Zn8SeS6O (F-43m)
functional: PBE+D4+U
remark: doubtful: it includes the strain energy of another functional's geometry
enthalpy of mixing ΔH_mix from the P4̄3m end members Zn₄SeS₃ and Zn₄S₃O: 24.95 meV per atom